Formula  Symmetry  System  Theory  Remark  Result
PbGe3Si2N8  No. 6  -2.4% axial strain in the [010] direction  DFT-PBE  doubtful  hole effective mass mh* harmonically averaged over directions 1.743 m₀; strain energy 8.175 meV/atom
NaTiNBr  No. 160  +2% biaxial strain parallel to (11-20)  DFT-PBEsol  -  lattice strain Δd/d0 of the (11-20) planes -0.744 %